First-principles data

rev-vdW-DF2//r²SCAN+rVV10 predicts that the reaction HF(g) → F(surface) + 1/2 H2(g) on 4H-SiC(11$\bar{2}$0) with 11.2 F per nm² adsorbed onto the initially bare surface (1.07 nm² cell) (remark: r2SCAN+rVV10 missed its lab check on metals; a rebuilt layer, which a real surface needn't reach) has a mean reaction energy (from zero up to this coverage) of -1.66 eV.
HSE06 at r²SCAN's lattice gives a Sc–Be defect pair (ScGa–BeGa) in GaN (charge 0, Cs symmetry) a mean distance from Be to 3 N neighbours (for the defect's Be) of 1.695 Å.
DFT (r2SCAN) gives an O vacancy with added 2 H near the interface of amorphous ZrO2 on amorphous SiO2 (1.2 Å into the amorphous ZrO2 from interface 1) (remark: one site in one model; the defect moves or rebonds away from this site; a lower structure may be missing; not checked against measurements) a binding energy (positive if bound) relative to 2 free H atoms (charge +2 before and after) of 4.18 eV.
optB88-vdW//rev-vdW-DF2 gives the reaction CH3OH* → CH2OH* + H* on Ru(0001) precovered with 5.9 Cl per nm² (1.02 nm² cell) (remark: the same calculation in rev-vdW-DF2 missed its lab check on clean surfaces' barriers) an activation barrier from the adsorbed reactant of 1.00 eV, a reverse activation barrier from the separately adsorbed products of 0.68 eV and an energy of the transition state less that on the clean surface, both relative to the gas of 0.00 eV.
HSE06-D3(BJ)//r²SCAN+rVV10 predicts that the etch step *HfF4 + *O + HF(g) + HF(g) → *HfF4-F + *O-H + HF(g) (HF splitting its H-F bond over HfF4 and O, with a second HF as the proton's relay) on fluorine-terminated m-HfO$_2$($\bar{1}$11) with a F surface density of 18.3 nm⁻² (at a site where one Hf atom starts bonded to O at 1.96, O at 1.98, O at 2.22, F at 2.01, F at 2.05, F at 2.14, F at 2.34 Å, 1.31 nm² cell) (remark: not checked against measurements; the surface is metastable, as it has a lower form) has a co-adsorption energy of both molecules before reaction (negative if bound) of -1.15 eV and a reaction energy (from the separated reactants to the separated products) of 0.65 eV.
r²SCAN+rVV10 predicts that the reaction O-SiH2Me* + H2O → O-SiHMe(OH)* + H2 (co-reactant's ligand exchange; following O-H* + SiH3Me → O-SiH2Me* + H2; the grafted Si is bonded to one O of the surface) on OH-terminated amorphous SiO$_2$ (4.1 OH nm⁻²) (1.45 nm² cell) (remark: one patch of a glass that a learned potential made) has a highest occupied level of the slab (after the step, with any gaseous product gone, relative to vacuum) of -7.70 eV, a lowest unoccupied level of the slab (after the step, with any gaseous product gone, relative to vacuum) of -1.65 eV and a change in the cell's outward dipole (after the step, with any gaseous product gone, from the surface before the step) of 0.28 e Å.
HISS gives O_i near the SiO$_2$/4H-SiC(11$\bar{2}$0) interface (3.5 Å into the amorphous SiO2 from interface 1, bonded to 1 O + 1 Si at charge +1, bonded to 2 Si at charge -2, Fermi level at the VBM of 4H-SiC, against O2 molecules) (remark: one site in one model; not converged with the cell's size; its depth differs with its charge; not checked against measurements) a formation energy (charge -2) of 4.30 eV.
rev-vdW-DF2 gives the reaction MoO2(acac)2* → MoO2(CH3C(O)CHC(CH2)O)(acac)* + H* on Mo(321) precovered with 5.4 Si per nm² (1.67 nm² cell, acac: acetylacetonate) a C-H distance in the transition state (breaking bond) of 1.55 Å, a magnitude of the transition state's imaginary frequency (rigid slab) of 1018 cm-1, a net Bader charge on the adsorbate in the transition state of -2.35 e and a zero-point correction to the forward barrier of -0.21 eV.
r²SCAN ΔSCF on r²SCAN+rVV10 geometries predicts that a surface Zn atom (bonded to 4 O; 1.3 Å below the adsorbate-free surface's top heavy atom; one of 2 alike) beside the adsorbed product of the step O-H* + Ti(OiPr)4 → O-Ti(OiPr)3* + iPrOH on hydroxylated wurtzite ZnO(0001) with a bridging OH density of 5.6 × 10¹⁴ cm⁻² (coverage 0.92 per nm²) (remark: its lab check passed, but had no case like this; the slab has an unscreened polarization field; the slab's own field lowers the top's lines by roughly 0.2 eV against the substrate's; the product may have lower forms) has a core-level Zn 2p3/2 binding-energy shift (relative to the substrate's own line) of 0.57 eV and an initial-state part of the Zn 2p3/2 shift (relative to the substrate's own line) of 0.41 eV.
G0W0@ωB97X-D3(BJ)//ωB97X-D3(BJ) predicts that gaseous Cr(acac) (name: (acetylacetonato)chromium) (remark: not checked against measurements) has a binding energy of occupied level 19 (counted from the highest, with levels of like energy grouped) of 19.1 eV, a binding energy of occupied level 20 (counted from the highest, with levels of like energy grouped) of 22.3 eV, a binding energy of occupied level 21 (counted from the highest, with levels of like energy grouped) of 23.7 eV, a binding energy of occupied level 22 (counted from the highest, with levels of like energy grouped) of 24.4 eV and a binding energy of occupied level 23 (counted from the highest, with levels of like energy grouped) of 31.1 eV.
DFT (PBEsol) predicts that the open step along [11-2] on the (111) surface of Ni in Fm$\bar{3}$m, no. 225 (unreconstructed, one layer high, from the vicinal (243) surface with terraces 7.3 Å wide, for the Ni atom with 8 neighbours within 2.94 Å) has an outward displacement from the bulk site (normal to the vicinal surface) of -0.08 Å, a mean change in its bond lengths from the bulk of -1.3 %, a centre of its occupied d states (relative to the Fermi level) of -1.78 eV and an atomic magnetic moment of 0.72 μB.
rev-vdW-DF2//r²SCAN+rVV10 predicts that the etch step *TaF2 + *F → TaF3(g) (the Ta is an adatom, and takes F from the terrace) on Ta(110) with a terrace F coverage of 3.3 nm⁻² (1.23 nm² cell) (remark: not checked against measurements) has a reaction energy (to the adsorbed products, before desorption) of 0.92 eV and a reaction energy (to the adsorbed product in its lowest form found) of 0.61 eV.
LAK with a full core hole on r²SCAN geometries gives an O atom (neighbours Ga at 1.86 Å (which has 4 O), Ga at 1.88 Å (4 O), In at 2.07 Å (5 O)) in a-In–Ga–Zn–O with cation ratio In:Ga:Zn = 3:2:1 (defect-free, quenched sample 2, 1 eV broadening, energy scale calibrated to ZnO's measured peak) (remark: such values missed their lab check; a learned potential made the glass) an onset of the O K-edge absorption (where the cross-section reaches 0.25 Mb) of 532.74 eV, a centroid of the O K-edge absorption (over 528 to 548 eV) of 538.58 eV, a peak energy of the O K-edge absorption (1st of 2 peaks) of 534.6 eV and a peak energy of the O K-edge absorption (2nd of 2 peaks) of 539.2 eV.
rev-vdW-DF2 predicts that the band of the antisymmetric deformation of CH3 bonded to O (4 modes per cell) at the reacting site after the step N-H* + SiPh(OMe)3 → N-SiPh(OMe)2* + MeOH on β-Si$_3$N$_4$(0001) with NH$_2$ and NH coverages of 6.0 and 6.0 nm⁻² (1.5 nm² cell) (remark: such values missed their lab check in r2SCAN+rVV10; the product may have lower forms) has a harmonic wavenumber (intensity-weighted mean) of 1439 cm-1.
DFT (r2SCAN) gives Ca on B's site in BN in F-43m (remark: this charge state isn't settled) a distance from the Ca atom to its nearest neighbour, N (charge +2) of 1.97 Å, a displacement of the Ca atom from the lattice site (charge +2) of 0.04 Å, a distance from the Ca atom to its nearest neighbour, N (charge +1) of 1.96 Å and a displacement of the Ca atom from the lattice site (charge +1) of 0.13 Å.
DFT-LDA gives perovskite BaZrO3 with 1 Zn for Ba in 8 formula units (stress-free, space group P1, pseudocubic axes a ≤ b ≤ c) (remark: the same calculation in PBEsol on the r2SCAN+rVV10 structure missed its lab check) an optical permittivity along a of 4.94, an optical permittivity along b of 4.85 and an optical permittivity along c of 4.89.
r²SCAN on HSE06 geometries gives Sc on Al's site next to a vacancy of Al in wurtzite AlN in P63mc (charge 0, spin 3/2, about Cs symmetry, nucleus: N with 3 Al at 1.87 to 1.89 Å, with the most spin, mean of 2 alike) (remark: in a test radical the isotropic part was over 25% off the all-electron value) an isotropic ¹⁴N hyperfine coupling a of 16.8 MHz and an axial ¹⁴N hyperfine coupling b (A∥ = a + 2b) of 11.3 MHz.
PBEsol ΔSCF on r²SCAN+rVV10 geometries predicts that a C atom (bonded to 2 H, C and S) of intact adsorbed EtSH on hydroxylated α-Al2O3(1-102), with 4.1 terminal OH and 4.1 bridging OH per nm² (coverage 0.82 per nm²) (remark: its lab check passed, but had no case like this; at best metastable, as a reacted form is lower) has a core-level C 1s binding energy (from the vacuum level of the adsorbate-free surface, calibrated to one measured line) of 290.36 eV.
LAK on r²SCAN geometries gives an O atom (bonded to 3 In; to 4 In without the defect; 2.29 Å from the defect) at an O vacancy holding two H (charge 0; as two H on metals; the missing O was bonded to 3 In and 1 Zn; nearest metals In at 2.0 Å, In at 2.1 Å, In at 2.4 Å, Zn at 2.7 Å and In at 3.3 Å) in amorphous oxide of In and Zn in the atomic ratio 2:1 (remark: such values missed their lab check; a learned potential made the glass) a quadrupole coupling C_Q of ¹⁷O of 2.84 MHz.
ωB97X-D3(BJ) predicts that gas-phase ligand exchange between NbHF$_4$ and BH$_3$ to form NbH$_2$F$_3$ and BH$_2$F has a reaction entropy at 298 K and 1 bar of 14.4 J/(mol K) and a zero-point contribution to the reaction enthalpy of 3.5 kJ/mol.
DFT (r2SCAN) gives an In atom (with a share of the trapped electrons; neighbours O at 2.06, 2.14, 2.26 and 2.35 Å; nearest metal Ga at 2.60 Å; 3.8 Å from the defect) at interstitial H (charge -1; as a hydroxyl; nearest metals Zn at 2.3 Å, Zn at 2.4 Å, Zn at 2.6 Å, Ga at 2.8 Å and Ga at 3.5 Å) in a-In–Ga–Zn–O with cation ratio In:Ga:Zn = 1:2:1 (remark: a learned potential made the glass; metals trap two of the electrons, and in HSE06 such forms are almost never as stable as charge +1; includes a lasting rearrangement of the glass) a gain of s electrons in the atom's sphere (relative to the same atom without the defect) of 0.14.
DD-PBE0 predicts that V_O defect in amorphous In-La oxide, In/La = 5/1 (mean over sites) (remark: a learned potential made the glass; not checked against measurements) has a lowest single-hop barrier (charge +2, the vacancy moves) of 0.36 eV.
r²SCAN-D4/SMD//B3LYP-D4 gives the aqueous oxidation of the SiHF-Si back bond at an edge site of an H-capped Si10 cluster modelling silicon (100), by peracetic acid with HF (3 further explicit waters, etchant at 1 mol/L, its parts already together, an alternative to the lowest path found, one-step oxidation) (remark: this method missed its lab check) a Gibbs energy barrier at 25 °C (largest rise from the reactants or any minimum reached first) of 50.2 kJ/mol.
harmonic transition-state theory on rev-vdW-DF2 gives the reaction Ir(CH2CHCH2)(CO)3* → Ir(CH2CHCH2)(CO)2* + CO* on Ir(111) precovered with 5.6 CO per nm² (1.61 nm² cell) (remark: this method missed its lab check on clean surfaces' barriers; a bond is so stretched that an adsorbate may be little more than its pieces; a ligand is bound by another atom than usual; an adsorbed state may be short-lived; the barrier may be far too high, as the path may not begin at the reactant's lowest pose; may be too fast, as any rise to the separated fragments isn't counted) a log10 of the forward rate constant in s⁻¹ (200 °C) of 4.2, a log10 of the forward rate constant in s⁻¹ (300 °C) of 5.8 and a log10 of the forward rate constant in s⁻¹ (400 °C) of 6.8.
ωB97X-D3(BJ) predicts that the product complex of the gas-phase abstraction Al(CH3CH(CH3)O)(CH3)2 + O → Al(CH3C(CH3)O)(CH3)2 + OH (triplet) has an entropy at 298 K and 1 bar relative to the separated reactants of -109.1 J/(mol K), a Al-O distance (additional bond between the two reactants) of 1.71 Å, a Al-O Mayer bond order (additional bond between the two reactants) of 1.20, a total Hirshfeld charge on the first reactant's atoms of 0.42 e and a net spin population on the first reactant's atoms of 1.97.
PBEsol + Kubo-Greenwood predicts that randomly placed Ti atoms on Rh sites in Rh in Fm$\bar{3}$m, no. 225 (2.9 per 100 lattice sites, atoms at rest, averaged over directions) has a residual resistivity of 8.0 μΩ cm and a residual resistivity per defect concentration of 2.8 μΩ cm per % of sites.
DFT (PBEsol) predicts that the band of the antisymmetric Ge-Si stretch of SiH bonded to two Ge and Si (mixed with the motion of the slab's own bonds; one mode per cell) at the reacting site after the step SiH2* → SiH* + H* (bridging neighbouring atoms of two dimers in one row (Ge and Ge)) on slab of Si(001) with an otherwise unterminated 2×1 surface (2.4 nm² cell) (remark: the product may have lower forms) has a harmonic wavenumber of 339 cm-1.
HSE06 on r²SCAN geometries predicts that a Zn atom (bonded to 4 O; 3.33 Å from the defect) at an O vacancy (charge 0; the missing O was bonded to 1 In and 3 Zn; nearest metals In at 1.5 Å, Zn at 1.9 Å, Zn at 2.2 Å, Zn at 2.9 Å and Zn at 3.3 Å) in amorphous oxide of In and Zn in the atomic ratio 1:1 (remark: such values missed their lab check; a learned potential made the glass) has a quadrupole coupling C_Q of ⁶⁷Zn of 17.9 MHz.
optB88-vdW//rev-vdW-DF2 predicts that a Si$_3$H$_8$ surface species on the silicon termination of C54-TiSi$_2$(111) with CH$_3$CH(CH$_3$)O preadsorbed at an areal density of 4.4 nm⁻² (1.36 nm² cell) (remark: the same calculation in rev-vdW-DF2 missed its lab check on clean surfaces; the surface itself rearranges; the layer rearranges into a lower form than its reference; an adsorbed state may be short-lived; it may split as it lands; the search may have missed a lower arrangement of the layer) has an adsorption energy (negative if bound) of -0.49 eV.
r²SCAN+rVV10 predicts that acetic acid adsorbed on InP(100)-(2×2), ending in P dimers with one H each (coverage 0.72 per nm², intact) (remark: not checked against measurements) has an adsorption energy (negative if bound) of -0.76 eV.
hybrid DFT (HSE06) predicts that Mg on Hf's site next to a vacancy of O in HfZrO4 in Pc (on the O site with 2 Hf + 2 Zr neighbours at a mean 2.19 Å, net spin 1 μB at charge -1 and 0 μB at charge -2, in a metastable form at charge -1) (remark: such barriers missed their lab check, and real ones can be far lower) has a classical capture barrier from the configuration-coordinate curves (electron capture at charge -1) of 0.05 eV and a Marcus capture barrier (electron capture at charge -1) of 0.04 eV.
DFT (r2SCAN) gives Ga on Zr's site next to interstitial F in monoclinic ZrO2 in P21/c (in its lowest form at each charge) (remark: not checked against measurements) a transition level above valence band (0/-2) of 1.23 eV, a pressure coefficient of the transition level's height above the valence band (0/-2) of -23 meV/GPa and a pressure coefficient of the transition level's depth below the conduction band (0/-2) of 24 meV/GPa.